DFT results

## monoclinic PbGe3STe2Se (Cm, no. 8)
WC results
remark: doubtful: the cell and its end members may not have kept one structure
excess enthalpy over a mechanical mixture of Cm PbGe3SSe3 and Cm PbGe3STe3: 4.856 meV atom⁻¹